Computed values

Task: estimate the HSE06 result for the (11-20) facet of HgKSb in No. 194 (9.6 Å film).
Answer: ionization energy 4.32 eV

Q: What does optB86b-vdW give for a neutral H interstitial in TiNi3-type ThPd3 in P63/mmc (32-atom cell)?
A: The density of states within about 0.4 eV of the Fermi level is 0.230 states/eV per atom.

Q: What does r²SCAN give for the (11-20) facet of Ti2CN in No. 166 (4.5 Å film)?
A: The density of states within about 0.2 eV of the Fermi level is 0.372 states/eV per atom.

Task: estimate the PBEsol result for strontium disilicide (SrSi2) in No. 212.
Answer: lattice constant a 6.489 Å
In the lab, it shows a = 6.54 Å (SrSi2 type).

Q: What does r²SCAN give for a sheet of BiSbGa2Te6 in Pm (1 layer) (remark: doubtful)?
A: The electron affinity is 4.52 eV.

Task: estimate the MS2 result for the (11-20) facet of AuNaTe in No. 194 (7.1 Å film).
Answer: electron affinity 3.56 eV

Q: What does MS2 give for the (11-20) facet of SiTiN2 in No. 166 (8.3 Å film)?
A: The density of states within about 0.2 eV of the Fermi level is 0.344 states/eV per atom.

Q: What does LDA give for a Bi dopant on a Mo site in MoTiS2Te2 in No. 187 (25% Bi)?
A: The density of states within about 0.4 eV of the Fermi level is 0.620 states/eV per atom.

Task: estimate the PET-OMAD-S (machine-learned potential) result for SnCu2Au in No. 63.
Answer: shear modulus (Hill average) 24.15 GPa and Young's modulus (Hill average) 67.39 GPa

Q: What does LDA give for WHf3Se8 in Pmm2?
A: The density of states within about 0.4 eV of the Fermi level is 0.452 states/eV per atom.

Q: What does PBE give for ordered Sn0.5Ge0.5AlO3 in No. 146?
A: The volume is 10.7 Å³/atom.

Q: What does PET-OMat-S (machine-learned potential) give for ordered Cs0.5Rb0.5Ti2CP in No. 107?
A: The bulk modulus is 47 GPa.

Task: estimate the PBEsol result for the (0001) facet of C40 vanadium disilicide (10.5 Å film).
Answer: mean distance to the nearest neighbour 2.467 Å, distance between the film's outermost nuclei 8.535 Å and shortest distance between two atoms 2.424 Å

Task: estimate the revPBE+D3(BJ) result for a sheet of BiSbSe3 in R3m (1 layer) (remark: doubtful).
Answer: electron affinity 4.76 eV

Task: estimate the rSCAN result for ordered Na0.5Li0.5NbO3 in No. 146 (remark: doubtful: it includes the strain energy of another functional's geometry).
Answer: energy of formation -2.78 eV/atom

Q: What does PBEsol give for the (100) surface of alpha-cristobalite SiO2 in P41212 (10.1 Å film)?
A: The surface energy is 1.89 J/m2.
As measured, SiO2 (amorphous, fused silica) has a mean surface energy of 0.3 J/m² (approximate, solid-vapour).

Task: estimate the PBE result for HfMoO5 in Pmn21 (remark: doubtful).
Answer: hole mass (harmonic mean over directions) 3.810 m_e

Task: estimate the LDA result for a Sb dopant on a Ge site (site 1 of 3) in ordered Ge1.5Si1.5N4 in No. 9 (1 in 6) (remark: doubtful: it includes the strain energy of another functional's geometry).
Answer: substitution energy 4.11 eV

Task: estimate the PBE+D3 result for the (010) facet of Zn3S2Se in No. 9 (17.2 Å film).
Answer: ionization energy 5.84 eV

Q: What does PET-OMAD-S (machine-learned potential) give for WSiC2 in No. 156?
A: The bulk modulus is 226 GPa.

Q: What does PBE give for a Ge dopant on an As site in BeLiAs in No. 129 (1 in 8)?
A: The lattice constant a is 3.725 Å, the lattice constant c is 6.301 Å, the mean distance from the doped site to its 4 nearest neighbours is 2.356 Å and the change in volume per atom is -0.241 %.

Task: estimate the BLYP result for ordered In1.5Ga0.5SbN in No. 6.
Answer: density of states within about 0.4 eV of the Fermi level 0.169 states/eV per atom

Q: What does PBE+D3(BJ) give for a Ge dopant on an Al site in AlInMgO4 in No. 160 (1 in 4) (remark: doubtful: it includes the strain energy of another functional's geometry)?
A: The substitution energy is 4.96 eV.

Task: estimate the r²SCAN+D3(BJ) result for Sc2AlN3 in C2/m.
Answer: mean electronic relative permittivity 7.941